First-principles data

Task: estimate the r2SCAN on HSE06 geometries result for Fe at an interstitial site in baddeleyite-type HfO₂ (charge +3, spin 3/2, about Ci symmetry, nucleus: O with 4 Hf at 2.16 to 2.28 Å, 2.58 Å from the atom with the most spin, mean of 2 alike) (remark: in a test radical the isotropic part was over 25% off the all-electron value).
Answer: ¹⁷O Fermi contact term -5.77 MHz and axial component of the ¹⁷O hyperfine tensor, (A∥ − A_iso)/2 -2.25 MHz

Q: What does r2SCAN on HSE06 geometries give for Li on Zn's site next to a vacancy of Zn in wurtzite ZnO [P63mc] (charge -2, spin 1/2, about C1 symmetry, nucleus: O with 4 Zn at 1.97 to 1.99 Å, 3.01 Å from the atom with the most spin) (remark: in a test radical the isotropic part was over 25% off the all-electron value)?
A: The ¹⁷O Fermi contact term is -3.90 MHz and the axial component of the ¹⁷O hyperfine tensor, (A∥ − A_iso)/2 is -5.54 MHz.

Q: What does DD-PBE0 on HSE06 geometries give for a Co atom occupying a Ga lattice site in InGaZnO₄ [No. 10] (Ga and Zn ordered in rows, charge +1, spin 3/2, about Cs symmetry, nucleus: O with 1 Co at 1.86 Å, 2 Zn at 2.01 Å and 1 Ga at 2.16 Å, 1.86 Å from the atom with the most spin) (remark: the ground state is unsure)?
A: The ¹⁷O Fermi contact term is -16.0 MHz, the axial component of the ¹⁷O hyperfine tensor, (A∥ − A_iso)/2 is 4.36 MHz and the atomic spin population (Voronoi partitioning) is 0.132 electrons.

Task: estimate the DD-PBE0 on HSE06 geometries result for a N atom occupying an O lattice site adjacent to H at an interstitial site in anatase (TiO₂) (charge +1, spin 1/2, about Cs symmetry, nucleus: O with 3 Ti at 1.92 to 2.05 Å, 2.55 Å from the atom with the most spin, mean of 2 alike) (remark: this charge is never the stable one).
Answer: ¹⁷O Fermi contact term -13.5 MHz, axial component of the ¹⁷O hyperfine tensor, (A∥ − A_iso)/2 -9.40 MHz, eQV_zz/h at the ¹⁷O nucleus 1.90 MHz and atomic spin population (Voronoi partitioning) 0.056 electrons

Q: What does DD-PBE0 on HSE06 geometries give for a Ge atom occupying a Hf lattice site in ordered Hf₀.₅Zr₀.₅O₂ [No. 7] (polar orthorhombic phase, Hf and Zr in alternate (001) planes, charge -1, spin 1/2, about C1 symmetry, nucleus: O with 1 Ge at 1.85 Å and 2 Zr at 2.06 to 2.21 Å, 1.85 Å from the atom with the most spin) (remark: this charge is never the stable one)?
A: The ¹⁷O Fermi contact term is -25.2 MHz, the axial component of the ¹⁷O hyperfine tensor, (A∥ − A_iso)/2 is -7.57 MHz, the eQV_zz/h at the ¹⁷O nucleus is -4.28 MHz and the atomic spin population (Voronoi partitioning) is 0.045 electrons.

Task: estimate the DFT-HSE06 result for Cu at an interstitial site in sapphire (Al₂O₃) (charge +3, spin 1, about S6 symmetry, nucleus: O with 4 Al at 1.84 to 2.01 Å, 4.6 Å from the atom with the most spin, mean of 6 alike).
Answer: ¹⁷O Fermi contact term -0.67 MHz, axial component of the ¹⁷O hyperfine tensor, (A∥ − A_iso)/2 -0.65 MHz, eQV_zz/h at the ¹⁷O nucleus 2.39 MHz, electric field gradient asymmetry parameter 0.54, atomic spin population (Voronoi partitioning) 0.006 electrons and site-projected net spin of p character (PAW sphere) 0.005 electrons

Q: What does r2SCAN on HSE06 geometries give for a Hf atom occupying a Si lattice site adjacent to H at an interstitial site in alpha-quartz SiO₂ [No. 154] (charge 0, spin 1/2, about C1 symmetry, nucleus: O with 1 Si at 1.60 Å and 1 Hf at 1.93 Å, 2.43 Å from the atom with the most spin) (remark: this charge is never the stable one; in a test radical the isotropic part was over 25% off the all-electron value)?
A: The ¹⁷O Fermi contact term is -11.9 MHz and the axial component of the ¹⁷O hyperfine tensor, (A∥ − A_iso)/2 is -7.63 MHz.

Q: What does PBEsol on HSE06 geometries give for a Fe atom occupying a Sn lattice site in cassiterite (SnO₂) (charge -1, spin 5/2, about D2h symmetry, nucleus: O with 2 Sn at 2.04 Å and 1 Fe at 2.05 Å, 2.05 Å from the atom with the most spin, mean of 2 alike)?
A: The ¹⁷O Fermi contact term is -16.3 MHz, the axial component of the ¹⁷O hyperfine tensor, (A∥ − A_iso)/2 is -1.61 MHz, the eQV_zz/h at the ¹⁷O nucleus is 5.92 MHz and the atomic spin population (Voronoi partitioning) is 0.102 electrons.

Q: What does DD-PBE0 on HSE06 geometries give for Al on Si's site next to interstitial H in Si2N2O [Cmc21] (charge -1, spin 1/2, about C1 symmetry, nucleus: O with 2 Si at 1.61 to 1.63 Å, 2.46 Å from the atom with the most spin) (remark: this charge is never the stable one)?
A: The ¹⁷O Fermi contact term is -15.6 MHz, the axial component of the ¹⁷O hyperfine tensor, (A∥ − A_iso)/2 is -3.51 MHz, the eQV_zz/h at the ¹⁷O nucleus is -5.42 MHz and the atomic spin population (Voronoi partitioning) is 0.019 electrons.

Task: estimate the r2SCAN on HSE06 geometries result for O on N's site next to P on Si's site in β-Si3N4 [P63/m] (charge +1, spin 1/2, on the N site with 3 Si at a mean 1.73 Å, about Cs symmetry, nucleus: O with 2 Si at 1.65 Å, part of the defect, 3.04 Å from the atom with the most spin) (remark: this charge is never the stable one; in a test radical the isotropic part was over 25% off the all-electron value).
Answer: ¹⁷O Fermi contact term 0.67 MHz and axial component of the ¹⁷O hyperfine tensor, (A∥ − A_iso)/2 -0.12 MHz

Task: estimate the DFT-HSE06 result for H at an interstitial site in zircon-type HfSiO₄ (charge 0, spin 1/2, about C2 symmetry, nucleus: O with 1 Si at 1.64 Å and 2 Hf at 2.14 to 2.21 Å, 2.04 Å from the atom with the most spin, mean of 2 alike) (remark: this charge is never the stable one).
Answer: ¹⁷O Fermi contact term -41.7 MHz, axial component of the ¹⁷O hyperfine tensor, (A∥ − A_iso)/2 -10.8 MHz, atomic spin population (Voronoi partitioning) 0.061 electrons, s-projected spin magnetization within the atom's PAW sphere 0.005 electrons and site-projected net spin of p character (PAW sphere) 0.049 electrons

Task: estimate the DD-PBE0 on HSE06 geometries result for a Cu atom occupying a Ti lattice site in antiferrodistortive SrTiO₃ (charge -2, spin 1/2, about C1 symmetry, nucleus: O with 1 Ti at 1.81 Å, 1 Cu at 2.10 Å and 4 Sr at 2.59 to 2.87 Å, 2.1 Å from the atom with the most spin, mean of 2 alike) (remark: some of the distortion may be the host's own).
Answer: ¹⁷O Fermi contact term -7.21 MHz, axial component of the ¹⁷O hyperfine tensor, (A∥ − A_iso)/2 -2.79 MHz, eQV_zz/h at the ¹⁷O nucleus -0.45 MHz and atomic spin population (Voronoi partitioning) 0.011 electrons

Task: estimate the DFT-HSE06 result for a Fe atom occupying an In lattice site in bixbyite In₂O₃ [No. 206] (charge +1, spin 2, on the In site with 6 O at a mean 2.19 Å, about C2 symmetry, nucleus: O with 1 Fe at 1.87 Å and 3 In at 2.29 to 2.39 Å, 1.87 Å from the atom with the most spin, mean of 2 alike).
Answer: ¹⁷O Fermi contact term -5.69 MHz, axial component of the ¹⁷O hyperfine tensor, (A∥ − A_iso)/2 5.31 MHz, eQV_zz/h at the ¹⁷O nucleus -6.21 MHz, electric field gradient asymmetry parameter 0.46, atomic spin population (Voronoi partitioning) -0.018 electrons and s-projected spin magnetization within the atom's PAW sphere 0.002 electrons

Task: estimate the DD-PBE0 on HSE06 geometries result for a N atom occupying an O lattice site in monoclinic ZrO₂ [No. 14] (charge +2, spin 1/2, on the O site with 3 Zr at a mean 2.09 Å, about C1 symmetry, nucleus: O with 4 Zr at 2.14 to 2.29 Å, 2.62 Å from the atom with the most spin).
Answer: ¹⁷O Fermi contact term -3.07 MHz, axial component of the ¹⁷O hyperfine tensor, (A∥ − A_iso)/2 -2.10 MHz, eQV_zz/h at the ¹⁷O nucleus -0.88 MHz and atomic spin population (Voronoi partitioning) 0.011 electrons

Q: What does DD-PBE0 on HSE06 geometries give for Ge on Ga's site next to a vacancy of Ga in beta-Ga2O3 [C2/m] (charge -1, spin 1/2, on the Ga site with 4 O at a mean 1.84 Å and the Ga site with 4 O at a mean 1.84 Å, about Cs symmetry, nucleus: O with 3 Ga at 1.84 to 1.96 Å, 2.47 Å from the atom with the most spin) (remark: this charge is never the stable one)?
A: The ¹⁷O Fermi contact term is -10.9 MHz, the axial component of the ¹⁷O hyperfine tensor, (A∥ − A_iso)/2 is -8.25 MHz, the eQV_zz/h at the ¹⁷O nucleus is 5.78 MHz and the atomic spin population (Voronoi partitioning) is 0.044 electrons.

Q: What does r2SCAN on HSE06 geometries give for a Mg vacancy in rock-salt MgO (charge +1, spin 3/2, about C2v symmetry, nucleus: O with 5 Mg at 2.01 to 2.05 Å, 3.07 Å from the atom with the most spin) (remark: HSE06, which gave the structure, may spread the hole too far; in a test radical the isotropic part was over 25% off the all-electron value)?
A: The ¹⁷O Fermi contact term is -3.06 MHz and the axial component of the ¹⁷O hyperfine tensor, (A∥ − A_iso)/2 is 2.30 MHz.